DFT results

[PET-OMat-S (machine-learned potential)] Tl5BiSe4 (space group C2/m, No. 12): bulk modulus = 12 GPa
[SevenNet-0 (machine-learned potential)] Si4As3NO2 (space group P1, No. 1): bulk modulus = 40 GPa